Computed values

PBEsol + Boltzmann transport with a constant relaxation time gives skutterudite Pt₄BaGe₁₂ (r2SCAN-relaxed structure) (remark: the same calculation in r2SCAN missed its lab check on Hall coefficients for a constant mean free path) an ordinary weak-field Hall coefficient at 295 K (negative if electron-like) of 2.84 ×10⁻¹⁰ m³/C.
HSE06 (partly with r2SCAN force constants) + T-matrix and Boltzmann transport gives Er on Si's site in 4H-SiC (P63mc) (4H polytype, quasi-cubic (k) Si site, charge -1, no free-carrier scattering, 1e20 defects/cm³, averaged over directions) (remark: the same calculation in r2SCAN missed its lab check on dopants that give free carriers; the defect's scattering is probably a little low; from a small supercell, whose images affect the defect strongly) a reduction of the lattice thermal conductivity at 300 K of 71 % and an added thermal resistivity at 300 K of 5.2 m K/kW.
transition-state theory on optB88-vdW//r2SCAN+rVV10 predicts that tetrakis(dimethylamido)hafnium adsorbed on a full inhibitor layer of acetylacetone (enol) (bound by Hacac → C5H7O2* + ½ H2; 2.7 per nm²) on clean (111) surface of copper (1.48 nm² supercell) (remark: not checked against measurements; includes a rearrangement of the surface; the inhibitors move aside, over an unknown barrier; with estimated vibrations) has a Arrhenius activation energy of molecular desorption (250 °C) of 1.48 eV, a log10 of the rate constant of molecular desorption in s⁻¹ (150 °C) of 4.6, a log10 of the rate constant of molecular desorption in s⁻¹ (250 °C) of 8.0 and a log10 of the rate constant of molecular desorption in s⁻¹ (350 °C) of 10.3.
transition-state theory on r2SCAN+rVV10 gives tetrakis(dimethylamido)hafnium adsorbed on a full inhibitor layer of trimethoxy(propyl)silane (bound by Si(nPr)(OMe)3 + H* → SiC5H13O2* + CH4O; 2.3 per nm²) on hydroxylated (1̄11) surface of monoclinic ZrO₂, with 4.5 bridging OH groups per nm² (1.33 nm² supercell) (remark: not checked against measurements; with estimated vibrations) a log10 of the rate constant of molecular desorption in s⁻¹ (150 °C) of 12.4.
r2SCAN (VASP) predicts that Ni_Al at the (111) CTB in Al (Fm3̄m, no. 225) (referenced to the corresponding site in the bulk crystal) (remark: not checked against measurements) has a site energy (0.0 Å from the fault's middle, in hexagonal stacking) of 0.023 eV, a site energy (2.3 Å from the fault's middle, in cubic stacking) of 0.083 eV, a site energy (4.6 Å from the fault's middle, in cubic stacking) of -0.020 eV and a site energy (6.9 Å from the fault's middle, in cubic stacking) of 0.001 eV.
PBEsol ΔSCF on r2SCAN+rVV10 geometries gives a Ga atom (in Cl3GaHHfO2; bonded to 2 O, and to 2 O of the surface) of the adsorbed product of the step Ga-O-H* + HfCl4 → Ga-O-HfCl3* + HCl (earlier: GaMe3 binds at O-H and loses Me as CH4, then H2O replaces the grafted group's Me with OH, releasing CH4 (twice)) on low-cristobalite SiO₂ (101) facet terminated by single silanols at 4.9/nm² (θ = 0.61 nm⁻²) (remark: not checked against measurements; the product may have lower forms) a core-level Ga 2p3/2 binding-energy shift (relative to Ga bonded to 3 C in gaseous GaMe3) of 0.72 eV.
rev-vdW-DF2 predicts that the reaction CH* → C* + H* on Co/Si-terminated CoSi2(110) (remark: this method missed its lab check) has an activation barrier from the adsorbed reactant of 1.78 eV.
r2SCAN-D4//rev-vdW-DF2 predicts that solid Zr(C9H13)(C5H5)Cl2 (C9H13 has SMILES CCCCc1ccc[cH-]1) (molecular crystal, space group Pna21, 4 formula units per primitive cell) (remark: the same calculation in rev-vdW-DF2 missed its lab check on differences between like compounds) has a static sublimation energy (no vibrations) of 111.0 kJ/mol, a sublimation enthalpy at 298 K (estimated as the static energy minus 2RT) of 106.1 kJ/mol and a D4 dispersion part of the static sublimation energy of 62.1 kJ/mol.
r2SCAN+SOC + Boltzmann transport with a constant mean free path predicts that CoMo₂B₂ (Immm, no. 71) (r²SCAN geometry, a < b < c setting) (remark: the same calculation in r2SCAN missed its lab check) has an apparent carrier density from the size of the mean Hall coefficient at 295 K of 8.42 ×10²² cm⁻³ and a Hall mobility at 295 K per nm of mean free path of 0.696 cm²/(V s).
r²SCAN predicts that an O atom (bonded to 4 In; 3.26 Å from the defect) at an O vacancy (charge 0; the missing O was bonded to 3 In; nearest metals In at 1.7 Å, In at 2.0 Å, In at 2.1 Å, In at 3.7 Å and In at 3.7 Å) in amorphous In-Ga oxide (In:Ga = 3:1) (remark: such values missed their lab check; a learned potential made the glass; the structure isn't a minimum in HSE06; it may ionize in a larger cell) has a quadrupole coupling C_Q of ¹⁷O of 1.92 MHz and a field-gradient asymmetry η of 0.73.
r2SCAN+rVV10 gives polar orthorhombic HfO₂ (space group 29) with cation-site Sr at 3.12% and compensating O vacancies on 1.56% of the O sublattice ((111) film, -1% biaxial strain, one Hf₃₁SrO₆₃ SQS) a volume per cation site of 32.97 Å³, a mean polar displacement of the anions from their fluorite sites of 0.288 Å and a mean in-plane stress (positive if tensile) of -4.0 GPa.
RPBE//PBE0-D3(BJ) gives the gas-phase reaction SiCl3OCH(CH2N(CH3)2)(CH3) → CH3N(CH3)CH2C(CH3)O + SiHCl3 (remark: not checked against measurements) a reaction enthalpy at 298 K of 100.0 kJ/mol.
transition-state theory on optB88-vdW//r2SCAN+rVV10 gives the reaction PhPO3H2 → C6H6O3P* + H* (by C-H scission; PhPO3H2 = phenylphosphonic acid) on bare W(110) (1.13 nm² cell, gas at 10 Pa) (remark: r2SCAN+rVV10 missed its lab check on sticking probabilities; assumes that the H is carried off; with estimated vibrations) a log10 of the net rate per site in s⁻¹, ignoring competing reactions (150 °C) of 2.9, a log10 of the net rate per site in s⁻¹, ignoring competing reactions (250 °C) of 4.2, a log10 of the net rate per site in s⁻¹, ignoring competing reactions (350 °C) of 4.2 and a log10 of the net rate per site in s⁻¹, ignoring competing reactions (450 °C) of 4.2.
transition-state theory on rev-vdW-DF2//r2SCAN+rVV10 predicts that MoCl5 adsorbed on a full inhibitor layer of acetic acid (bound by AcOH + OH* → C2H3O2* + H2O; 3.9 per nm²) on non-crystalline Ta₂O₅ with 4.7 surface OH groups per square nanometer (in-plane cell area 1.27 nm², pressure of the gas 10 Pa) (remark: not checked against measurements; one patch of a glass that a learned potential made; the slab has a lower form; with estimated vibrations) has a log10 of the equilibrium fractional coverage by the intact molecule, ignoring reactions (400 °C) of -4.5.
RPBE//PBE0-D3(BJ) gives the gas-phase reaction Ti(N(CH3)2)2Cl2 → TiH(N(CH3)2)Cl2 + CH3NCH2 (remark: not checked against measurements) a reaction enthalpy at 298 K of 178.4 kJ/mol.
harmonic transition-state theory on RPBE//rev-vdW-DF2 gives RuO₄(ads) → RuO₃(ads) + O(ads) on Ru(0001) at an O precoverage of 5.9 nm⁻² (surface cell area 1.02 nm²) (remark: no saddle was found on the path; may be too fast, as any rise to the separated fragments isn't counted) a log10 of the reaction probability per collision from the gas (300 °C, if the layer doesn't block it) of 0.0.
r2SCAN ΔSCF on HSE06 geometries gives an O atom (bonded to 2 Si at 1.66 to 1.70 Å and 1 Ga at 2.12 Å; 1.5 Å into the amorphous SiO2 from the interface) in a stack of β-phase Ga₂O₃(2̄01) with an amorphous SiO₂ overlayer (remark: atoms' shifts narrowly missed their lab check; one small model of the interface; includes this model's interface dipole) a core-level O 1s binding-energy shift (relative to the mean line inside the β-Ga2O3) of 1.86 eV.
LAK + Landauer transport gives the asymmetric 40.5° grain boundary (5 -14 3)/(-5 -13 6) (Σ23) in CsCl-type RuAl (remark: the same calculation in r2SCAN missed its lab check on pure metals' clean boundaries; a form of nearly equal energy has another resistance) a specific resistance of 1.49 fΩ m², a mean electron reflection probability (incident from the (5 -14 3) grain) of 66.2 %, a mean electron reflection probability (incident from the (-5 -13 6) grain) of 67.0 % and a Landauer conductance per area of 0.4458 ×10¹⁵ S/m².
rev-vdW-DF2 predicts that the reaction Mo(CH3C(CH2)(CH3)N)((CH3)3CN)* → Mo((CH3)3CN)* + CH3C(CH2)(CH3)N* on Mo/N-terminated β-Mo2N(001) (remark: this method puts whole depositions too far uphill; the program warned about an electronic state) has a reaction energy (each species adsorbed separately) of 1.12 eV.
HSE gives Ni₂ZrSi₂ (I4/mmm, no. 139) (r2SCAN-relaxed structure) a mean Fermi velocity of 7.44 ×10⁵ m/s.
GGA-PBEsol predicts that Ni₃B (Pnma, no. 62) (crystal structure from r2SCAN, cell edges c, a, b in order of increasing length) has a product ρλ of resistivity and mean free path (constant mean free path, along a) of 16.1 ×10⁻¹⁶ Ω m², a product ρλ of resistivity and mean free path (constant mean free path, along b) of 8.46 ×10⁻¹⁶ Ω m², a product ρλ of resistivity and mean free path (constant mean free path, along c) of 9.58 ×10⁻¹⁶ Ω m² and a product ρλ of resistivity and mean free path (constant mean free path, from the conductivity's mean over directions) of 10.5 ×10⁻¹⁶ Ω m².
LDA on r2SCAN+rVV10 geometries predicts that a wurtzite GaN(0001) film sandwiched between two Ta(110) electrodes under short-circuit boundary conditions (8 cation planes thick, bcc Ta strained to fit the film, single domain) (remark: the same calculation in r2SCAN+rVV10 missed its lab check; an interface reacted; carriers spilled into the film in r2SCAN+rVV10, so barriers and fields reflect a pinned band edge, not the interface; includes any change in the interface's bonding) has a change in the electron barrier on polarization switching (pointing away from the electrode minus toward it) of -1.29 eV.
r2SCAN with a full core hole predicts that an O atom (neighbours Zn at 1.86 Å (which has 4 O), Zn at 1.90 Å (5 O), Zn at 1.92 Å (4 O)) in amorphous oxide with a metal composition of In:Ga:Zn = 1:3:6 (defect-free quenched configuration #1, spectral broadening 1 eV, measured ZnO peak used as the energy calibration standard) (remark: not checked against measurements; a learned potential made the glass) has a peak cross-section of the O K-edge absorption (1st of 3 peaks) of 0.92 Mb, a peak cross-section of the O K-edge absorption (2nd of 3 peaks) of 0.90 Mb and a peak cross-section of the O K-edge absorption (3rd of 3 peaks) of 0.49 Mb.
transition-state theory on r2SCAN+rVV10 gives the reaction [C4H10O3Si]H* + HfCl4 → [C4H10O3Si]HfCl3* + HCl at a full inhibitor layer of butyltrihydroxysilane (bound by Si(nBu)(OH)3 + NH2* → SiC4H11O3* + NH3; 3.4 per nm²), less one molecule per cell, on amorphous Si3N4 with 4.3 NH2 and 4.3 NH per nm² (1.16 nm² cell, gas at 10 Pa) (remark: not checked against measurements; its edge-sharing tetrahedra may be unusually reactive; one patch of a glass that a learned potential made; the reference layer relaxed to a lower form; the slab has a lower form; with estimated vibrations) a Arrhenius activation energy of desorption of the gaseous product (250 °C) of 0.32 eV, a log10 of the prefactor of desorption of the gaseous product in s⁻¹ (250 °C) of 15.8 and a log10 of the rate constant of desorption of the gaseous product in s⁻¹ (250 °C) of 12.7.
ωB97M-V//ωB97X-D3(BJ) predicts that gas-phase bond cleavage in SF₅Cl⁻ yielding SF₄Cl + F⁻ (remark: not checked against measurements) has a dissociation energy at 0 K of 3.24 eV.
r2SCAN+rVV10 predicts that one Li atom on suspended single-layer 1H-WS₂ with one O substituting for S on the upper side (initial adsorption site, atom arriving from below) (remark: the spin state depends on the k-mesh) has a Hirshfeld moment of Li of 0.00 μB and a net spin moment of 1 μB.
r2SCAN+rVV10 gives Sc- and Nb-codoped o-ZrO₂ (Pca2₁), Sc at 12.5% and Nb at 12.5% of the cation sublattice (unstressed, a single quasi-random Zr₂₄Sc₄Nb₄O₆₄ supercell, uniform P reversal in which polar and spacer layers trade places) (remark: another path to the same state is lower) a volume per cation site (at the transition state) of 35.57 Å³ and a calculated band gap (at the transition state) of 3.9 eV.
r2SCAN+rVV10 with PBEsol's Born charges and ε∞ predicts that RP Ba₃Ti₂O₇ (stress-free, space group Fmm2, the ideal Ruddlesden-Popper cell's axes a ≤ b, single domain at 0 K and fixed strain) (remark: this method missed its lab check; functionals disagree over twofold along one direction; functionals disagree on how polar it is; the cell is polar, so this may be a frozen ferroelectric's response) has a lowest principal static permittivity of 27.6, a middle principal static permittivity of 44.2 and a highest principal static permittivity of 70.6.
dielectric-dependent r2SCAN hybrid on r2SCAN geometries gives In on Si's site at the perfect 60° dislocation in Si (Fd-3m) (Burgers vector 1/2⟨110⟩, line along ⟨110⟩, glide plane (111), core structure: glide set, with a 5/7 ring and its core atoms paired along the line, one defect per 15.4 Å of line) (remark: the same calculation in r2SCAN missed its lab check) a binding energy to the dislocation (positive if they attract, charge -1) of 1.23 eV.
optB86b-vdW predicts that monolayer α-In₂Se₃ (tetrahedral side down) sliding over monolayer α-In₂Se₃ (tetrahedral side up) from the AcBbA BcCaB to the AcBbA CaAbC configuration (layers pressed together at 0.5 GPa, registry given from bottom to top, anions as capital letters) (remark: not checked against measurements; a layer's own planes slip at some shifts, so it may keep its form only by symmetry; sensitive to the choice of valence shells) has an energy of a shear domain wall (Frenkel-Kontorova model) of 0.708 eV/nm, an energy of a tensile domain wall (Frenkel-Kontorova model) of 1.287 eV/nm and a width of a tensile domain wall (Frenkel-Kontorova model) of 5.48 nm.
r2SCAN+rVV10 gives the etch step *AlF2 + *O + HF(g) + H2O(g) → *AlF2-F + *O-H + H2O(g) (HF splitting its H-F bond over AlF2 and O, with H2O as the proton's relay) on amorphous Al2O3 with 7.2 F per nm² (at a site with one Al that starts bonded to F at 1.65, F at 1.72, O at 1.79 and O at 1.82 Å, 1.11 nm² cell) (remark: one patch of a glass that a learned potential made; one site of one small amorphous model; other bonds change too; the surface is metastable, as it has a lower form) a highest occupied level of the slab (after the step, with any gaseous product gone, relative to vacuum) of -8.52 eV, a lowest unoccupied level of the slab (after the step, with any gaseous product gone, relative to vacuum) of -3.95 eV and a change in the cell's outward dipole (after the step, with any gaseous product gone, from the surface before the step) of 0.02 e Å.
r2SCAN+rVV10 gives Ca/Ge co-substituted wurtzite AlN with cation-site fractions of 12.5% Ca and 12.5% Ge (cell and ions relaxed to zero stress, single Al₃₆Ca₆Ge₆N₄₈ SQS cell) a mean Bader charge of Al of 2.49 e, a mean Bader charge of Ge of 2.04 e, a mean Bader charge of Ca of 1.42 e and a mean Bader charge of N of -2.30 e.